Computed values

La2RuAl (P63cm, #185) by r2SCAN -> DOS at EF 1.01 per eV per atom
Pt2AgGa2 (P4/mbm, #127) by r2SCAN -> average Bader charge of Pt -0.88 e, average Bader charge of Ag 0.16 e, average Bader charge of Ga 0.80 e
Ni6AlGe (P4/mmm) by r2SCAN -> nickel 3d density of states at the Fermi energy per eV per nickel atom 0.80, aluminum 3p density of states at the Fermi energy per eV per aluminum atom 0.051, germanium 4s density of states at the Fermi energy per eV per germanium atom 0.011, germanium 4p density of states at the Fermi energy per eV per germanium atom 0.10
AgHfTeO6 (C2/c, #15) by r2SCAN -> average Bader volume of Ag 16.8 Å³, average Bader volume of Hf 10.3 Å³, average Bader volume of Te 8.5 Å³, average Bader volume of O 14.0 Å³
BaAg7Al5 (Imm2, #44) by r2SCAN -> Ba 5p electron count per atom (filled states) 6.0, band center ε_5p − EF of occupied Ba states -13.26 eV, Ag 4d electron count per atom (filled states) 9.8, band center ε_4d − EF of occupied Ag states -5.29 eV, Al 3p electron count per atom (filled states) 2.6, band center ε_3p − EF of occupied Al states -3.47 eV
Cd3O2(SO4) (P-1, #2) by r2SCAN -> electron effective mass 0.36 m_e
Cs2TlYbF6 (Fm-3m, #225) by r2SCAN -> effective valence band density of states (300 K) 1.2e+20 per cm³, energy separation to the next valence band of the same spin 0.12 eV, ΔE to VB top of opposite spin 0.29 eV
Li3ErSb2 (P-3m1) by r2SCAN -> lightness in the CIE L*a*b* color space 71, a* (CIELAB colour) 1, b* value 5, colour coordinate C* (CIELAB) 5
cobaltarthurite (CoFe2(AsO4)2(OH)2·4H2O) by r2SCAN+U shifted to the HSE06 gap -> refractive index in the long-wavelength limit 1.77, high-frequency dielectric constant ε∞ 3.13, 589 nm refractive index 1.81, static electronic birefringence 0.016, birefringence at a wavelength of 589 nm 0.021, Vd 21
MgPdSn (P-62m), 119Sn Mössbauer spectrum by r2SCAN -> isomer shift (IS) at the Sn site relative to CaSnO3 or SnO2 1.93 mm/s, QS(Sn) -1.19 mm/s, Vzz(Sn) 14.0 ×10²¹ V/m², (Vxx − Vyy)/Vzz at the Sn site 0.43
RbTlInCl3 (C2/m, #12) by r2SCAN+rVV10 shifted to the HSE06 gap -> refractive index for 589 nm light polarised parallel to the b-axis 2.22, refractive index along c* at a wavelength of 589 nm 2.30, n (E ∥ a, λ = 589 nm) 2.39
CsCuFeF6 (P-1, #2) by r2SCAN+U -> formation enthalpy -2.5 eV/atom
Ca3LaCo8P8 (P4/mmm) by r2SCAN -> worst-axis resistivity scaling figure of merit ρ0 × λ 18.3 ×10⁻¹⁶ Ω m², transport spin polarization Pt 29 %
Ni2InSn (Pmmn, #59) by r2SCAN -> unscreened Drude plasma energy 6.77 eV, minimum Drude plasma frequency over polarization directions 5.29 eV, lowest plasmon energy ħω_pl 14.07 eV, −Re(ε)/Im(ε) at a wavelength of 633 nm 0.69, solar absorptance at zero transmittance 34 %, fraction of daylight transmitted by a 10-nm-thick film 37 %
Ca3Cu2Zn2Si4 (Immm) by r2SCAN -> average Bader volume of Ca 13.7 Å³, average Bader volume of Cu 15.2 Å³, average Bader volume of Zn 20.8 Å³, average Bader volume of Si 23.2 Å³
Cu2Mn2O7 (Fdd2, #43) by r2SCAN+U -> DOS effective mass md* of the conduction band 2.7 m_e, effective density of states in the conduction band at 300 K 1.1e+20 per cm³, energy separation to the next conduction band of the same spin 0.07 eV, energy separation to the opposite-spin conduction band minimum 1.48 eV, hole mass 4.7 m_e, density-of-states mass md* for holes 6.5 m_e